Simulation summary

At the HSE06 on r2SCAN geometries level, an O atom (bonded to 2 In and 1 Ga; 3.23 Å from the defect) at interstitial H (charge -1; as H on metal; nearest metals In at 1.8 Å, Ga at 1.9 Å, Zn at 2.5 Å, Zn at 3.2 Å and In at 3.3 Å) in a-InGaZnO (In:Ga:Zn = 2:1:3) (remark: such values missed their lab check; a learned potential made the glass; usually not the lowest form at this charge; includes a lasting rearrangement of the glass) shows a C_Q (e²qQ/h) of ¹⁷O of 3.46 MHz.

According to PBEsol, perovskite KNbO3 ((110) film at -2% biaxial strain, space group Amm2, pseudocubic axes a ≤ b) (remark: not checked against measurements) has an average polar displacement of Nb along a of 0.125 Å, a mean polar displacement Δ_Nb along b of 0.125 Å and a c component of the average Nb polar displacement of 0.000 Å.